When magnesium pyrovanadate in C2/c is calculated with HSE06, the computed electronic band gap is 4.7 eV.
When GeSi2O6 in Pbcn is calculated with HSE06, the computed electronic band gap is 6.0 eV.
When strontium oxide in P4/mnc is calculated with r2SCAN, the computed electronic band gap is 3.0 eV. In experiments on SrO (Fm-3m), the band gap is 5.8 eV.
We ran r2SCAN on Al4Zn7Cd3Se15 in Cm and found that its crystallographic density Dx is 4.94 g/cc, its energy relative to competing phases is 38 meV/atom and its cohesion energy is 3.11 eV/atom.
When PtTmAs in P-6m2 is calculated with revTPSS (remark: 4f moments left out), the net spin moment is 0.0 μB per atom.
We ran LDA on the (01-13) surface of Pt2Ti5N4 in P-3m1 and found that its surface formation energy is 1.8 J m-2.
When a (010) slab of Hf2SrO5 in Amm2 is calculated with r2SCAN, the surface formation energy is 1.0 J m-2.
When FeHfSi in Pnma (elements: metals) is calculated with r2SCAN, the lowest formation energy of an AB + BA antisite defect pair is 2.83 eV.
When Be2RaAs2 in Pnma is calculated with r2SCAN, the crystallographic density Dx is 6.32 g/cc, the energy relative to competing phases is 102 meV/atom and the cohesion energy is 3.57 eV/atom.
When AgY2PO2 in P63/mmc is calculated with r2SCAN, the ΔEf is -2.4 eV/atom.
We ran r2SCAN on Nb13N16 in Pm-3n and found that its mean atomic volume is 11 Å^3/atom.
We ran r2SCAN on BeAg11Mg4 in Pm-3m and found that its net spin moment is 0.0 μB per atom.